Simulation summary

compound & space group & case & functional & remark & result \\
\hline
BBrO₃Pb₂ & #150 & - & DFT-r2SCAN & - & minimum boron–oxygen bond distance d_min 1.38 Å; minimum lead–oxygen bond distance d_min 2.31 Å; minimum boron–bromine bond distance d_min 3.39 Å \\
BeLa₃S₇V & #173 & at a temperature of 300 K & DFT-r2SCAN & - & upper cut-off frequency enclosing 50% of the integrated spectral thermal conductivity κ(ω) for 100 nm grains 44 cm⁻¹; upper cut-off frequency enclosing 90% of the integrated spectral thermal conductivity κ(ω) for 100 nm grains 176 cm⁻¹ \\
In₂N₂Sr & #194 & at a temperature of 300 K & DFT-r2SCAN & - & median free path ℓ of the phonons that carry heat 41 nm; median phonon group velocity (heat-carrying modes) 2.6 km/s; median phonon lifetime (heat-carrying modes) 16 ps \\
HgMgSe₄Zn₂ & #121 & - & r2SCAN+rVV10 and r2SCAN & signs depend on the cell's orientation & e14 0.24 C m⁻²; e36 0.13 C m⁻² \\
Fe(NH₃)₂C₂O₄ & #15 & - & r2SCAN+U+rVV10 and HSE06 & - & frequency of the strongest IR mode 1599 cm⁻¹; intensity of the strongest IR band 1310 km/mol; total infrared absorption intensity 6556 km/mol; highest infrared-active longitudinal optical mode frequency 3493 cm⁻¹ \\
Cr₂MnO₆Zn & #146 & at a temperature of 600 K & r2SCAN+U & - & lattice thermal conductivity along the a axis within a single 100 nm grain 4.3 W m-1 K-1; b-axis κph within one 100 nm crystallite 4.3 W m-1 K-1; κL ∥ c (within one 100 nm grain) 3.8 W m-1 K-1 \\
rock-salt LuN & - & - & DFT-r2SCAN & - & scattering efficiency of the strongest Raman line 0 ×10⁻⁹ per cm per sr; total Raman efficiency S_tot 0 ×10⁻⁹ per cm per sr; average electronic dielectric constant 10.80 \\
Y2MgCu2 & P4/mbm & - & DFT-r2SCAN & - & temperature coefficient of resistivity at 300 K 0.35 % per K; ρ(77 K) 8.7 uOhm cm; electrical resistivity ρ at 300 K of a 8 nm wire oriented along the most favourable of the three axes 55 uOhm cm; current-weighted MFP at 300 K 3.1 nm; Drude momentum relaxation time at 300 K 6.4 fs; carrier thermal conductivity at 300 K according to the Wiedemann–Franz law 16 W m-1 K-1 \\